{"compound": "Cu1 Ni2(010) slab", "space_group": "C2/c", "system": "d_slab = 8.6 Å", "method": "DFT (r2SCAN)", "remark": "doubtful", "E_surf [J m-2]": 1.98}
{"compound": "tin(II) sulfide(001) slab", "space_group": "P4/nmm", "system": "d_slab = 11.5 Å", "method": "HISS+SOC", "remark": "doubtful: it includes the strain energy of another functional's geometry", "E_surf [J m-2]": -0.16}